First-principles data

When TlCoFe2Br8 [P1] is calculated with r2SCAN+U+rVV10, the formation energy from the elements is -0.7 eV/atom.
When Rb2GeF4 [Cmcm] is calculated with r2SCAN meta-GGA, the formation energy from the elements is -2.7 eV/atom.
We ran r2SCAN+rVV10 on Cs2OsCl6 [Fm-3m] and found that its formation energy from the elements is -1.6 eV/atom.
When FeCo2 [C2/m] is calculated with r2SCAN meta-GGA, the formation energy from the elements is -0.1 eV/atom.
We ran r2SCAN meta-GGA on Y2WCrC3 [Cm] and found that its formation energy from the elements is -0.4 eV/atom.
When C13H11Cl2NO2S [P-1] is calculated with r2SCAN+rVV10, the formation energy from the elements is -0.2 eV/atom.
We ran r2SCAN meta-GGA on scheelite-type KReO4 and found that its formation energy from the elements is -2.1 eV/atom. In experiments on it, the formation enthalpy is -1097 kJ/mol (298 K).
When TiTaCo [Fddd] is calculated with r2SCAN meta-GGA, the formation energy from the elements is -0.2 eV/atom.
When AgZnGa2 [Pmna] is calculated with r2SCAN meta-GGA, the formation energy from the elements is 0.1 eV/atom.
When Ca3Pd5Ga6 [Pmmn] is calculated with r2SCAN meta-GGA, the formation energy from the elements is -0.7 eV/atom.
We ran r2SCAN meta-GGA on RaLa3Sc4O11(OH) [Pm] and found that its formation energy from the elements is -3.5 eV/atom.
We ran r2SCAN meta-GGA on YAg2InS4 [Imma] and found that its formation energy from the elements is -1.0 eV/atom.
We ran r2SCAN meta-GGA on MgTi2NiIr2Al2 [P-4m2] and found that its formation energy from the elements is -0.8 eV/atom.
We ran r2SCAN meta-GGA on K3YSb2O6 [P-3m1] and found that its formation energy from the elements is -2.2 eV/atom.
When NbCo2Ni [P4/mmm] is calculated with r2SCAN meta-GGA, the formation energy from the elements is -0.1 eV/atom.
When C10H4Br4N2 [Cc] is calculated with r2SCAN+rVV10, the formation energy from the elements is 0.1 eV/atom.
When Sc2Ni9Al [P4/mmm] is calculated with r2SCAN meta-GGA, the formation energy from the elements is -0.4 eV/atom.
When AgCd3PS6 [Cc] is calculated with r2SCAN meta-GGA, the formation energy from the elements is -0.6 eV/atom.
When CuZnAl [Pnma] is calculated with r2SCAN meta-GGA, the formation energy from the elements is -0.1 eV/atom.
We ran r2SCAN meta-GGA on Y3Ga11 [Immm] and found that its formation energy from the elements is -0.5 eV/atom.
When VMn11Ga2Al2 [R-3m] is calculated with r2SCAN meta-GGA, the formation energy from the elements is -0.2 eV/atom.
We ran r2SCAN meta-GGA on Hf2ZrBi [P4/mmm] and found that its formation energy from the elements is -0.2 eV/atom.
When NaCuZrSe3 [Pnma] is calculated with r2SCAN meta-GGA, the formation energy from the elements is -1.3 eV/atom.
When Ba4PtCu3 [Pmm2] is calculated with r2SCAN meta-GGA, the formation energy from the elements is -0.2 eV/atom.
When ZrTi3Co4 [P4/mmm] is calculated with r2SCAN meta-GGA, the formation energy from the elements is -0.4 eV/atom.
We ran r2SCAN+rVV10 on Tl2UPuSe4 [P2/m] and found that its formation energy from the elements is -1.3 eV/atom.
When Ba2LaPt [P4/nmm] is calculated with r2SCAN meta-GGA, the formation energy from the elements is -0.6 eV/atom.
We ran r2SCAN+U on Sr4MgV3O12 [I4/mmm] and found that its formation energy from the elements is -2.9 eV/atom.
When RhPd2Pt [P4/mmm] is calculated with r2SCAN meta-GGA, the formation energy from the elements is 0.0 eV/atom.
When Li4NiMn3(PO4)4 [Pm] is calculated with r2SCAN+U, the formation energy from the elements is -2.5 eV/atom.
We ran r2SCAN+rVV10 on GdIBr [Pm] and found that its formation energy from the elements is -1.7 eV/atom.
We ran r2SCAN meta-GGA on Ba2Pd3As3 [Immm] and found that its formation energy from the elements is -0.9 eV/atom.